First-principles data

r2SCAN+rVV10 run on hydroxylated α-cristobalite SiO₂(101) (single silanols, 4.9 OH/nm²), band of the Si-O stretch of OH bonded to Hf and Si (one mode per cell) at the reacting site before the step O-HfCl3* + HCOOH → O-HfCl2(O2CH)* + HCl (earlier: HfCl4 binds at O-H and loses Cl as HCl), 1.6 nm² surface cell (remark: not checked against measurements; less sure, as it couples to atoms that were held) finished: infrared intensity (per cell, field normal to the surface) = 30 km/mol